crystal & system & method & remark & net Rh deposition per ALD cycle at 100 °C [atoms/nm²] \\
\hline
thermal ALD cycle Rh(CH$_{2}$CHCH$_{2}$)(CO)$_{2}$ / purge / H$_{2}$ / purge for Rh on Rh(111) & doses: 10 Pa for 2 s then 100 Pa for 10 s, with 5 s purges & a mean-field microkinetic model on RPBE//rev-vdW-DF2 (worse than guessing on published processes) & this model missed its lab check; the model has no sink for the precursor's carbon, so any that stays limits growth; self-limited growth & 2.5 \\